Calculated properties

crystal; symmetry; system; method; remark; electron work function [eV]
PdHg(0 0 1) slab; P213, cubic; film 7.8 angstroms in thickness; r2SCAN+D3(BJ)-ATM+SOC; -; 4.6
TiPd2In; Fm-3m; (110) surface, 6.7 Å film; r2SCAN+rVV10+SOC; -; 4.4
Fe4CoAl2(0001) slab; R-3m, rhombohedral; film 11.5 angstroms in thickness; HSE06; doubtful; 4.0
ordered LaCuGe0.5Sn0.5(11-20) slab; P-6m2, hexagonal; film 4.4 angstroms in thickness; PBEsol; -; 3.6
MnRh2Al3; P4/mmm; (110) surface, 8.3 Å film; PBEsol; -; 4.9
Sc2BiO2(1 0 1) slab; I4/mmm, tetragonal; film 3.5 angstroms in thickness; MS-B86bl; -; 3.6
Ti2PtNiAl2; P-6m2; (11-20) surface, 8.7 Å film; SOGGA; -; 4.7
NiSn4(1 0 0) slab; P4/nbm, tetragonal; film 12.5 angstroms in thickness; HSE06; -; 4.2
Ni4Zn3Ge(1 0 0) slab; I4/mmm, tetragonal; film 5.7 angstroms in thickness; LDA; -; 4.5
Sc5CN4; I4/m; (001) surface, 6.7 Å film; PBEsol; -; 4.1
TiCo2Si; -; (110)-oriented slab, about 8 Å thick, with nickel in place of the outermost cobalt; SOGGA; -; 4.3
CoIn5(1 0 0) slab; I4/mcm, tetragonal; film 10.4 angstroms in thickness; PBEsol; -; 4.1
Hf6GeAs2; P-62m; (10-10) surface, 12.4 Å film; PBEsol; -; 3.9
WB; -; (100) film, about 10 Å thick, with Fe for the outermost W; HSE06; doubtful; 4.3
Ti4Pd4Au3(1 0 1) slab; I4/mmm, tetragonal; film 9.9 angstroms in thickness; LDA; -; 3.8
La2Zn6Ge3(10-10) slab; P-62m, hexagonal; film 19.7 angstroms in thickness; PBEsol; -; 3.3
GaAl2PAs2; Immm; (001) surface, 11.3 Å film; HSE06; doubtful; 4.6
Sc2MnGe2(1 0 0) slab; P4/mbm, tetragonal; film 6.5 angstroms in thickness; r2SCAN+rVV10; not the ground state; 3.4
MnPt6Ni5(0 0 1) slab; P2/m, monoclinic; film 19.4 angstroms in thickness; r2SCAN; doubtful; 5.0
VTeSe4; C2/m, monoclinic; ultrathin sheet, 2L; rVV10; -; 5.5
Nb2PtGa3(10-10) slab; P63/mmc, hexagonal; film 8.9 angstroms in thickness; PBEsol; -; 4.2
ordered PtS0.5Se0.75Te0.75; -; Bi on the Te site (BiTe) (site 1 of 3) in a sheet, 1 of 6 replaced; HSE06+D3(BJ); doubtful; 4.7
Sc3NiC4(1 0 0) slab; Immm, orthorhombic; film 5.1 angstroms in thickness; r2SCAN+rVV10; -; 3.9
Mg4Rh2Ag3(10-10) slab; P-3m1, trigonal; film 15.4 angstroms in thickness; PBEsol; -; 4.0
YMnAu4(1 1 0) slab; P4/mmm, tetragonal; film 5.0 angstroms in thickness; PBEsol; -; 4.1
La2Pd2Cu; Immm; (100) surface, 4.5 Å film; PBEsol; -; 3.0
Ta3MoSi2(1 1 0) slab; Fmm2, orthorhombic; film 4.3 angstroms in thickness; PBEsol; doubtful; 4.1
YAuCuSi2; -; (100)-oriented slab, about 10 Å thick, with palladium in place of the outermost gold; HSE06; -; 4.3
CoNi5(1 0 1) slab; P4/mmm, tetragonal; film 4.8 angstroms in thickness; r2SCAN; -; 4.5
Hf3TaNb2C6(0 1 0) slab; C2/m, monoclinic; film 4.8 angstroms in thickness; r2SCAN; -; 3.7
MgYSc(1 0 0) slab; P4/nmm, tetragonal; film 8.4 angstroms in thickness; WC; -; 2.5
ScNiSn(10-10) slab; P-62m, hexagonal; film 12.3 angstroms in thickness; BEEF-vdW; -; 3.9